Computed values

Task: estimate the DD-PBE0 on HSE06 geometries result for a carbon dopant on an oxygen site ($\mathrm{C_{O}}$) in ZnO (zinc monoxide) (charge +1, spin 3/2, about C3v symmetry, nucleus: Zn with 3 O at 1.93 Å and 1 C at 2.17 Å, 2.17 Å from the atom with the most spin) (remark: this charge is never the stable one).
Answer: C$_{Q}$(⁶⁷Zn) 36.0 MHz and net unpaired spin inside the atomic Voronoi polyhedron 0.104 electrons